{"formula": "triclinic ordered Rb₀.₇₅K₁.₂₅PdSSe", "sg": "No. 1", "xc": "PBEsol", "enthalpy of mixing ΔH_mix from the Cm end members Rb₂PdSSe and K₂PdSSe [meV/atom]": 3.556}